Computed values

Task: estimate the M06-2X result for RuNO2F6 [Cmmm, no. 65] (pressurized to 6 GPa).
Answer: total magnetic moment per atom 0.30 Bohr magnetons per atom

Task: estimate the PBEsol result for AlKSe2 [I4/mcm, no. 140].
Answer: bulk modulus 27 GPa

Q: What does PBEsol give for AlGa4ScP6 [P3m1, no. 156]?
A: The E_f is -0.50 eV per atom.

Q: What does r2SCAN give for BiGaPt2Zr2 [I-42d, no. 122]?
A: The E_f is -1.00 eV per atom.